Calculated properties

ZrPdIn2 (P4/mmm) by rev-vdW-DF2 => density of states N(E) averaged over approximately EF ± 0.4 eV 0.471 states/eV per atom
Sr₅Ca₂ (C2/m) by HSE06 => density of states N(E) averaged over approximately EF ± 0.4 eV 0.996 states/eV per atom
SrAuAg (Pnma) by PBEsol => density of states N(E) averaged over approximately EF ± 0.4 eV 0.344 states/eV per atom
Pd₃Au₄Bi (I4/mmm), neutral vacancy on the Pd sublattice (next to 8 Au and 4 Bi), 32-atom cell by PBEsol => density of states N(E) averaged over approximately EF ± 0.4 eV 0.486 states/eV per atom
La2Pt2SbP (P3m1), neutral Sb-on-P antisite, 24-atom cell by HSE06 => density of states N(E) averaged over approximately EF ± 0.4 eV 0.272 states/eV per atom
Hf₆GaSb₂ (P6̄2m) by PBEsol => density of states N(E) averaged over approximately EF ± 0.4 eV 0.389 states/eV per atom
V₉Te₈ (P1) by PBEsol (remark: doubtful: the cells may differ in a second way, such as a distortion that only some of them made, so their differences needn't come from the stated change) => density of states N(E) averaged over approximately EF ± 0.4 eV 0.730 states/eV per atom
BaPdSbO₆ (P312), neutral Pd self-interstitial, 27-atom cell by HSE06 => density of states N(E) averaged over approximately EF ± 0.4 eV 0.099 states/eV per atom